First-principles data

According to MACE-MPA-0 (machine-learned potential), CsSbS$_2$ [R$\bar{3}$m] has a bulk modulus of 39 GPa.
According to PET-OMat-S (machine-learned potential), SnAg$_2$Se$_2$Te [Cmc2$_1$] has a bulk modulus of 40 GPa.
According to HSE06 hybrid DFT, RuY$_2$Si [Amm2] has a bulk modulus of 90 GPa.
According to MACE-MPA-0 (machine-learned potential), SnBa$_2$Ge [Amm2] has a bulk modulus of 33 GPa.
According to DFT (PBEsol), ZnCdMgSeS$_2$ [C2] has a bulk modulus of 61 GPa.
According to PET-MAD-S 1.6 (machine-learned potential), AlGa$_4$InNP$_5$ [Cm] has a bulk modulus of 85 GPa.
At the HISS level, HgNa$_2$SiSe$_4$ [I$\bar{4}$2m] shows a bulk modulus of 30 GPa.
At the DFT (PBEsol) level, Sr4MgO5 [I4/mmm] shows a bulk modulus of 94 GPa.
At the HSE06 hybrid DFT level, HfIrCoAl [F-43m] shows a bulk modulus of 189 GPa.
At the PET-OMAD-S (machine-learned potential) level, InAgZnCa [F$\bar{4}$3m] shows a bulk modulus of 55 GPa.
According to DFT (PBEsol), monoclinic NiP$_2$ [C2/c] has a bulk modulus of 121 GPa.
At the DFT (PBEsol) level, Ag$_3$IrSc$_4$ [P4/mmm] shows a bulk modulus of 105 GPa.
According to DFT (PBEsol), Lu$_4$C$_2$SSe [P$\bar{6}$m2] has a bulk modulus of 115 GPa.
According to PET-OMAD-S (machine-learned potential), Li$_3$NaBr$_4$ [Pm$\bar{3}$m] has a bulk modulus of 28 GPa.
According to MACE-MPA-0+D3(BJ) (machine-learned potential), ScGa2AlO6 [C2/m] (remark: doubtful: the cell is unstable against strain in DFT) has a bulk modulus of 182 GPa.
At the PET-OMAD-S (machine-learned potential) level, CuSr$_2$O$_2$Br [R$\bar{3}$m] shows a bulk modulus of 53 GPa.
At the DFT (PBEsol) level, CdHgZn4Se6 [P3m1] shows a bulk modulus of 59 GPa.
According to PET-OMAD-S (machine-learned potential), SrAg2GaAl [Imm2] (remark: doubtful: it relaxed to a cell whose proportions differ from the given one's by over 8%) has a bulk modulus of 60 GPa.
At the SOGGA level, CaAl2Se4 [I-4] (remark: doubtful: it relaxed to a cell whose proportions differ from the given one's by over 8%) shows a bulk modulus of 31 GPa.
According to DFT (PBEsol), PrSeF [P4/nmm] has a bulk modulus of 88 GPa.
At the SevenNet-l3i5 (machine-learned potential) level, Ni$_2$Mo$_3$Ta [Fmm2] shows a bulk modulus of 213 GPa.
At the DFT (PBEsol) level, GaB2As2Sb [P3m1] shows a bulk modulus of 96 GPa.
At the DFT (PBEsol) level, Pt2AsP3 [P21] shows a bulk modulus of 185 GPa.
At the DFT (PBEsol) level, Al$_3$In$_2$CuSc$_3$ [P$\bar{6}$2m] shows a bulk modulus of 87 GPa.